EAM (force field) predicts that Ta6AgAu in Pm-3 (remark: without LO-TO splitting) has a top zone-centre optical mode of 198 cm-1.
GGA-PBEsol predicts that a two-dimensional structure of VS2 (with the lattice vectors of TaS2) (remark: without LO-TO splitting) has a top zone-centre optical mode of 370 cm-1.
r2SCAN meta-GGA predicts that UBi2O6 in P-3m1 (+1.5% biaxial strain in the (0001) plane) (remark: without LO-TO splitting) has a top zone-centre optical mode of 645 cm-1.
PET-OMat-S (machine-learned potential) predicts that La2Ni17 in R-3m (remark: without LO-TO splitting) has a top zone-centre optical mode of 321 cm-1.